Calculated properties

## Ge3N8Si2Zr (#166)
PBEsol results
minimum optical phonon frequency ω_min at the Γ point (imaginary modes negative): 78.20 cm-1

## zirconium titanium nickel germanide (ZrTiNi2Ge4) (#99), at 10 GPa
r2SCAN results
minimum optical phonon frequency ω_min at the Γ point (imaginary modes negative): 108.4 cm-1